DFT results

[r²SCAN ΔSCF] wurtzite ZnO (space group P63mc), Ag on Zn's site next to In on Zn's site, charge 0, atom: In with 4 O at 2.03 to 2.07 Å, part of the defect (remark: such values missed their lab check, which had only other elements): In 3d XPS chemical shift vs. In on the Zn site (q = +1) = -0.52 eV, initial-state contribution to the In 3d core-level shift relative to substitutional In on the Zn site in charge state +1 = -0.51 eV, final-state screening term in ΔEB(In 3d) relative to In_Zn(q = +1) = -0.01 eV
[HSE06 ΔSCF on r²SCAN geometries] indium(III) phosphide (InP), Hf-for-In substitution, charge +1, atom: In with 4 P at 2.55 to 2.60 Å, 4.2 Å from the defect (remark: such values missed their lab check, which had only other elements; one k-point can split like atoms by about 0.3 eV): ΔEB(In 3d) relative to the perfect crystal = 0.30 eV
[r²SCAN ΔSCF] a-In–Ga–Zn–O with cation ratio In:Ga:Zn = 2:3:1, In atom (with a share of the trapped electrons; neighbours O at 2.18, 2.20, 2.28, 2.45 and 2.45 Å; nearest metal Ga at 2.65 Å; 4.14 Å from the defect) at interstitial H (charge -1; as a hydroxyl; nearest metals Ga at 2.4 Å, Zn at 2.6 Å, In at 2.8 Å, Ga at 3.0 Å and Ga at 3.1 Å) (remark: not checked against measurements; a learned potential made the glass; metals trap two of the electrons, and in HSE06 such forms are almost never as stable as charge +1; includes a lasting rearrangement of the glass; without the cell's charged background, about 0.2 eV higher per unit of positive charge): In 3d XPS binding energy shift vs. the mean over In atoms in the defect-free film = -0.07 eV
[r²SCAN ΔSCF] glassy In2O3, In atom (with a share of the trapped electrons; neighbours O at 2.07, 2.11, 2.26 and 2.28 Å; nearest metal In at 3.14 Å; 1.95 Å from the defect) at an O vacancy (charge 0; the missing O was bonded to 4 In; nearest metals In at 2.0 Å, In at 2.2 Å, In at 2.5 Å, In at 2.5 Å and In at 3.4 Å) (remark: not checked against measurements; a learned potential made the glass; it may ionize in a larger cell): In 3d XPS binding energy shift vs. the mean over In atoms in the defect-free film = -0.62 eV
[HSE06 ΔSCF on r²SCAN geometries] a-In–Ga–Zn–O with cation ratio In:Ga:Zn = 3:1:1, In atom (neighbours O at 2.11, 2.12, 2.18, 2.19 and 2.45 Å; H at 1.85 Å; nearest metal Zn at 3.18 Å; 1.85 Å from the defect) at an O vacancy holding one H (charge -1; as H on metal; the missing O was bonded to 3 In and 1 Zn; nearest metals In at 2.0 Å, Zn at 2.2 Å, In at 2.3 Å, In at 2.3 Å and Ga at 3.0 Å) (remark: not checked against measurements; a learned potential made the glass; it may ionize in a larger cell; metals trap two of the electrons, and in HSE06 such forms are almost never as stable as charge +1; includes a lasting rearrangement of the glass; without the cell's charged background, about 0.2 eV higher per unit of positive charge): In 3d XPS binding energy shift vs. the mean over In atoms in the defect-free film = -0.27 eV
[PBEsol ΔSCF on HSE06 geometries] amorphous HfO2 on amorphous InGa3Zn2O8, In atom (bonded to 6 O at 2.09 to 2.38 Å; 2.3 Å from the defect's centre; 2.8 Å into the amorphous InGa3Zn2O8 from the interface) at interstitial H (charge +1; 0.9 Å into the amorphous InGa3Zn2O8 from the interface) in a stack (remark: atoms' shifts narrowly missed their lab check; one small model of the interface): ΔEB(In 3d) referenced to the average line position inside the a-InGa3Zn2O8 layer without the defect = 0.54 eV, initial-state contribution to the In 3d core-level shift relative to the mean line position inside defect-free amorphous InGa3Zn2O8 = 0.59 eV, In 3d final-state shift, referenced to the mean peak position in the interior of the pristine amorphous InGa3Zn2O8 = -0.05 eV
[HSE06 ΔSCF on r²SCAN geometries] amorphous oxide of In and Zn in the atomic ratio 5:1, In atom (neighbours O at 2.03, 2.12 and 2.19 Å; H at 1.78 Å; nearest metal Zn at 3.30 Å; 1.78 Å from the defect) at an O vacancy holding one H (charge +1; as H on metal; the missing O was bonded to 4 In; nearest metals In at 2.0 Å, In at 2.4 Å, In at 2.5 Å, In at 2.7 Å and Zn at 3.1 Å) (remark: not checked against measurements; a learned potential made the glass; without the cell's charged background, about 0.2 eV higher per unit of positive charge): In 3d XPS binding energy shift vs. the mean over In atoms in the defect-free film = 0.48 eV
[r²SCAN ΔSCF] amorphous oxide of In and Ga in the atomic ratio 2:1, In atom (with a share of the trapped electrons; neighbours O at 2.06, 2.11 and 2.13 Å; nearest metal Ga at 2.64 Å; 5.34 Å from the defect) at interstitial H (charge -1; as a hydroxyl; nearest metals In at 2.5 Å, In at 2.7 Å, In at 2.7 Å, In at 2.7 Å and In at 2.8 Å) (remark: not checked against measurements; a learned potential made the glass; metals trap two of the electrons, and in HSE06 such forms are almost never as stable as charge +1; includes a lasting rearrangement of the glass; without the cell's charged background, about 0.2 eV higher per unit of positive charge): In 3d XPS binding energy shift vs. the mean over In atoms in the defect-free film = 0.03 eV
[HSE06 ΔSCF on r²SCAN geometries] a-In–Ga–Zn–O with cation ratio In:Ga:Zn = 3:1:2, In atom (with a share of the trapped electrons; neighbours O at 2.18, 2.24 and 2.33 Å; nearest metal Zn at 3.04 Å; 1.95 Å from the defect) at an O vacancy holding one H (charge -1; as H on metal; the missing O was bonded to 3 In; nearest metals In at 1.9 Å, In at 2.2 Å, In at 2.2 Å, Zn at 3.5 Å and Zn at 3.5 Å) (remark: not checked against measurements; a learned potential made the glass; it may ionize in a larger cell; metals trap two of the electrons, and in HSE06 such forms are almost never as stable as charge +1; includes a lasting rearrangement of the glass; without the cell's charged background, about 0.2 eV higher per unit of positive charge): In 3d XPS binding energy shift vs. the mean over In atoms in the defect-free film = -0.90 eV
[LAK ΔSCF on r²SCAN geometries] amorphous oxide of In and Zn in the atomic ratio 1:3, In atom (with a share of the trapped electrons; neighbours O at 2.14, 2.16, 2.17 and 2.22 Å; nearest metal In at 2.93 Å; 1.98 Å from the defect) at an O vacancy (charge 0; the missing O was bonded to 2 In and 1 Zn; nearest metals In at 2.0 Å, In at 2.1 Å, Zn at 2.6 Å, Zn at 2.8 Å and Zn at 3.4 Å) (remark: not checked against measurements; a learned potential made the glass; it may ionize in a larger cell): In 3d XPS binding energy shift vs. the mean over In atoms in the defect-free film = -0.56 eV
[HSE06 ΔSCF on r²SCAN geometries] amorphous oxide of In and Zn in the atomic ratio 1:2, In atom (neighbours O at 2.03, 2.06, 2.10, 2.17 and 2.36 Å; nearest metal Zn at 3.00 Å; 1.95 Å from the defect) at an O vacancy (charge +2; the missing O was bonded to 2 In and 2 Zn; nearest metals Zn at 1.9 Å, In at 1.9 Å, Zn at 2.0 Å, In at 2.5 Å and Zn at 3.0 Å) (remark: not checked against measurements; a learned potential made the glass; without the cell's charged background, about 0.2 eV higher per unit of positive charge): In 3d XPS binding energy shift vs. the mean over In atoms in the defect-free film = 0.36 eV
[r²SCAN ΔSCF] a-In–Ga–Zn–O with cation ratio In:Ga:Zn = 5:1:3, In atom (with a share of the trapped electrons; neighbours O at 2.09, 2.17, 2.28 and 2.35 Å; nearest metal In at 2.76 Å; 1.84 Å from the defect) at an O vacancy with one H 2.4 Å away (charge -1; as H on metal; the missing O was bonded to 2 In, 1 Ga and 1 Zn; the metals nearest to the vacant site are In at 1.5 Å, In at 1.8 Å, Zn at 2.6 Å, Ga at 2.9 Å and Zn at 3.7 Å) (remark: not checked against measurements; a learned potential made the glass; it may ionize in a larger cell; metals trap two of the electrons, and in HSE06 such forms are almost never as stable as charge +1; without the cell's charged background, about 0.2 eV higher per unit of positive charge): In 3d XPS binding energy shift vs. the mean over In atoms in the defect-free film = -0.48 eV
[r²SCAN ΔSCF] amorphous oxide of In and Zn in the atomic ratio 1:5, In atom (with a share of the trapped electrons; neighbours O at 2.06, 2.15 and 2.33 Å; nearest metal Zn at 2.61 Å; 5.18 Å from the defect) at interstitial H (charge -1; as a hydroxyl; nearest metals Zn at 2.3 Å, Zn at 2.3 Å, Zn at 2.5 Å, Zn at 2.5 Å and In at 2.6 Å) (remark: not checked against measurements; a learned potential made the glass; it may ionize in a larger cell; metals trap two of the electrons, and in HSE06 such forms are almost never as stable as charge +1; without the cell's charged background, about 0.2 eV higher per unit of positive charge): In 3d XPS binding energy shift vs. the mean over In atoms in the defect-free film = -0.59 eV
[r²SCAN ΔSCF] amorphous oxide of In and Ga in the atomic ratio 3:1, In atom (neighbours O at 2.05, 2.08, 2.12, 2.17 and 2.18 Å; nearest metal In at 3.25 Å; 2.64 Å from the defect) at an O vacancy (charge +2; the missing O was bonded to 4 In; nearest metals In at 2.5 Å, In at 2.6 Å, In at 2.7 Å, In at 2.8 Å and Ga at 2.9 Å) (remark: not checked against measurements; a learned potential made the glass; without the cell's charged background, about 0.2 eV higher per unit of positive charge): In 3d XPS binding energy shift vs. the mean over In atoms in the defect-free film = 0.18 eV
[r²SCAN ΔSCF] amorphous InGaZnO4 (cooled at 3 K/ps), metal with a share of the trapped electrons at an O vacancy (charge 0) (remark: not checked against measurements; a learned potential made the glass; some sites may ionize in a larger cell; some sites include a lasting rearrangement of the glass): ΔEB(In 3d) relative to the In average in the defect-free film (mean of the 9 sites coordinated to 5 O) = -0.36 eV
[HSE06 ΔSCF on r²SCAN geometries] amorphous In-Zn oxide (In:Zn = 2:1), In atom (neighbours O at 2.08, 2.08, 2.09, 2.21 and 2.25 Å; nearest metal In at 3.14 Å; 2.89 Å from the defect) at interstitial H (charge +1; as a hydroxyl; nearest metals Zn at 2.4 Å, In at 2.6 Å, Zn at 2.8 Å, In at 2.9 Å and In at 2.9 Å) (remark: not checked against measurements; a learned potential made the glass; without the cell's charged background, about 0.2 eV higher per unit of positive charge): In 3d XPS binding energy shift vs. the mean over In atoms in the defect-free film = 0.27 eV